Hf₂N (P3̄m1), (101̄0)-oriented surface, 11.1 Å thick film by GGA-PBEsol -> D(E) averaged from about 0.2 eV below to about 0.2 eV above EF 0.964 states/eV per atom